DFT results

When Heusler GaNbRu2 is calculated with r2SCAN meta-GGA, the magnetic moment is 0.00 μB per atom. When ZnBeCu7Pt16Lu7 (Imm2) is calculated with r2SCAN meta-GGA, the magnetic moment is 0.00 μB per atom. We ran r²SCAN+rVV10 on Pt2RuSb2As2Te2 (Pbca) and found that its magnetic moment is 0.00 μB per atom. We ran r²SCANh on Sr11Ta3O18 (C2/c) and found that its magnetic moment is 0.00 μB per atom. We ran r2SCAN meta-GGA on Al3CoTi2 (R-3m) and found that its magnetic moment is 0.45 μB per atom. We ran r²SCAN+U on VCa3O4 (Cmmm) and found that its magnetic moment is 0.00 μB per atom. We ran r²SCAN+rVV10 on Y2O2Se (I4/mmm) and found that its magnetic moment is 0.00 μB per atom. When WTiO4 (Cmmm) is calculated with r²SCAN+U, the magnetic moment is 0.00 μB per atom. When Sn4Ni3 (C2/m) is calculated with r2SCAN meta-GGA, the magnetic moment is 0.00 μB per atom. When HgAgRhGe (F-43m) is calculated with r²SCAN+rVV10, the magnetic moment is 0.00 μB per atom. We ran HSE06 hybrid DFT on Hf2ThO6 (Pnma) and found that its magnetic moment is 0.00 μB per atom. When Al5BiSi2Te4 (C2/m) is calculated with r²SCAN+D4, the magnetic moment is 0.00 μB per atom. We ran r²SCAN+rVV10 on CsTaO3 (C2/m) and found that its magnetic moment is 0.00 μB per atom. When Sc4As3Se (Cmmm) is calculated with r2SCAN meta-GGA, the magnetic moment is 0.00 μB per atom. We ran r2SCAN meta-GGA on Al2LaSr2O7 (I4/mmm) (remark: the magnetic order is undecided) and found that its magnetic moment is 0.08 μB per atom. We ran r2SCAN meta-GGA on BeSiN2 (P-4m2) and found that its magnetic moment is 0.00 μB per atom. When CdHg2Se2S (Cmc2_1) is calculated with r²SCAN+rVV10, the magnetic moment is 0.00 μB per atom. When ZnIr2W3C (Fd-3m) is calculated with DFT (PBEsol), the magnetic moment is 0.00 μB per atom. We ran r²SCAN+rVV10 on PtRb2Ge2 (P-1) and found that its magnetic moment is 0.00 μB per atom. We ran r2SCAN meta-GGA on WTaZrC3 (C2/m) and found that its magnetic moment is 0.00 μB per atom. When La2SiO8S (I-4) is calculated with r²SCAN+rVV10, the magnetic moment is 0.00 μB per atom. When BiCe11O24 (P-3m1) is calculated with r2SCAN meta-GGA (remark: the magnetic order is undecided), the magnetic moment is 0.03 μB per atom. We ran r2SCAN meta-GGA on RuNi8Zr7As8 (Pm) (remark: the magnetic order is undecided) and found that its magnetic moment is 0.04 μB per atom. When SnMgNaKSe4 (C2/c) is calculated with r²SCAN+rVV10, the magnetic moment is 0.00 μB per atom.